{"formula": "rearranged form of bare monoclinic HfO2(001), then modified (O replaced by 2 Br: 0.9 per nm²)", "case": "recoil ejection of Br from the surface, kick along the outward normal to the Br atom, which has 3 Br-Hf bonds to the surface and lies 0.69 Å below the highest atom, 1.06 nm² cell at 0 K", "xc": "HSE06 on r²SCAN geometries", "remark": "not checked against measurements", "frozen-geometry removal energy E_rem of neutral Br [eV]": 5.33}